crystal & space group & functional & modulus of rigidity [GPa] & tensile modulus [GPa] \\
\hline
ordered CdTe$_{0.5}$Se$_{0.5}$ & Pmc2$_{1}$, no. 26 & r²SCAN+rVV10 & 13 & 37 \\
CuMn$_{3}$KAs$_{3}$ & P4/nmm, no. 129 & DFT-r2SCAN & 21 & 52 \\
orthorhombic TiGdO$_{3}$ & - & r²SCAN+U & 76 & 200 \\
FeNbC$_{2}$ & R$\bar{3}$m, no. 166 & DFT-r2SCAN & 189 & 466 \\
V$_{2}$TaHf$_{2}$Mg$_{4}$N$_{9}$ & C2/m, no. 12 & DFT-r2SCAN & 168 & 397 \\
MnCs$_{2}$I$_{4}$ & P2$_{1}$/m, no. 11 & r²SCAN+U+rVV10 & 4 & 12 \\
MgAl2Te4 & I-4 & r²SCAN+rVV10 & 17 & 44 \\
VAlN$_{2}$ & P6$_{3}$/mmc, no. 194 & DFT-r2SCAN & 266 & 621 \\
SnAl$_{2}$CdAs$_{4}$ & I$\bar{4}$, no. 82 & r²SCAN+rVV10 & 34 & 88 \\
B8BaMg & P4mm & DFT-r2SCAN & 131 & 301 \\
AlCo$_{3}$Ce$_{2}$ & R$\bar{3}$m, no. 166 & DFT-r2SCAN & 28 & 78 \\
Ni$_{2}$La$_{2}$O$_{5}$ & C2/c, no. 15 & r²SCAN+U & 41 & 111 \\